Simulation summary

DFT (r2SCAN) run on monoclinic CSi3 in P21/m finished: density of states N(E) averaged over approximately E_F ± 0.2 eV = 0.131 states/eV per atom
DFT (LDA) run on orthorhombic Al5Nb3 in Pmmm finished: density of states N(E) averaged over approximately E_F ± 0.2 eV = 0.550 states/eV per atom